Formula; Symmetry; Theory; Remark; Formation energy [eV atom⁻¹]
Sc2InN3; P-3m1; PET-OMat-S (machine-learned potential); -; -1.21
HfMoN2; P-6m2; WC; doubtful: it includes the strain energy of another functional's geometry; -1.33
AlInN2; P4/mmm; PET-OMAD-S (machine-learned potential); -; -0.35
Sn2GeSi; Pmm2; SevenNet-0 (machine-learned potential); doubtful: it relaxed to a cell whose proportions differ from the given one's by over 8%; 0.09